At the B1WC level, Ba2SI2 (space group C2/m) shows a calculated band gap of 3.72 eV. At the hybrid DFT (HSE06) level, a Zr4CN3(110) slab (space group P4/mmm, tetragonal) (4.6 Å film) shows a calculated band gap of 0.00 eV.